First-principles data

| compound | symmetry | case | method | excess of the least direct gap over the band gap by G0W0 from r2SCAN [eV] |
|---|---|---|---|---|
| Rb2Pd3Se4 | Fddd, No. 70 | start: r²SCAN | G0W0 from r2SCAN | 0.10 |
| K3Au3Bi2 | R-3m, No. 166 | start: r²SCAN | G0W0 from r2SCAN | 0.00 |